[B3LYP-D4/C-PCM with no outer waters] [Co(C4H2O4)(H2O)5] (solvent: water), octahedral, quartet, ligand bound by 1 carboxyl O; ligand, in any protonation state: maleate: highest harmonic vibrational frequency = 3827 cm⁻¹
[B3LYP-D4/C-PCM with no outer waters] aqueous [TeOF3(OH)2]⁻, octahedral, singlet: highest harmonic vibrational frequency = 3721 cm⁻¹
[B3LYP-D4/C-PCM with no outer waters] aqueous species In(C4H5NO4)(H2O)3⁺, octahedral, singlet, ligand bound by 1 amine N and 2 carboxyl O; ligand, in any protonation state: L-aspartate: highest harmonic vibrational frequency = 3795 cm⁻¹
[B3LYP-D4/C-PCM with no outer waters] aqueous [Cu(NCS)(H2O)3], distorted tetrahedral, singlet, ligand bound by 1 N; ligand, in any protonation state: thiocyanate: highest harmonic vibrational frequency = 3839 cm⁻¹
[B3LYP-D4/C-PCM with no outer waters] [Ni(C4H3O6)(H2O)3]⁻ anion in water, octahedral, triplet, ligand bound by 1 alcohol O and 2 carboxyl O, protonated at alcohol O; ligand, in any protonation state: L-tartrate: highest harmonic vibrational frequency = 3826 cm⁻¹
[B3LYP-D4/C-PCM with no outer waters] aqueous species Cd(C2H3O2)(H2O)6⁺, pentagonal bipyramidal, singlet, ligand bound by 1 carboxyl O; ligand, in any protonation state: acetate: highest harmonic vibrational frequency = 3838 cm⁻¹
[B3LYP-D4/C-PCM with no outer waters] [Zr(C2H4NO2)(OH)4]⁻ anion in water, distorted octahedral, singlet, ligand bound by 1 amine N and 1 carboxyl O; ligand, in any protonation state: glycinate: highest harmonic vibrational frequency = 3853 cm⁻¹
[B3LYP-D4/C-PCM with no outer waters] Ge(C2O4)(OH)4²⁻ (aq), octahedral, singlet, ligand bound by 2 carboxyl O; ligand, in any protonation state: oxalate: highest harmonic vibrational frequency = 3808 cm⁻¹